First-principles data

| formula | system | theory | remark | quadrupole coupling C_Q of ⁶⁷Zn [MHz] |
|---|---|---|---|---|
| InGaZnO4 in the amorphous phase | Zn atom (bonded to 5 O; 3.81 Å from the defect) at an O vacancy holding one H (charge -1; as H on metal; the missing O was bonded to 1 In and 3 Ga; nearest metals Ga at 2.0 Å, Ga at 2.2 Å, Ga at 2.5 Å, In at 2.5 Å and In at 2.9 Å) | HSE06 on r²SCAN geometries | such values missed their lab check; a learned potential made the glass; metals trap two of the electrons, and in HSE06 such forms are almost never as stable as charge +1 | 16.9 |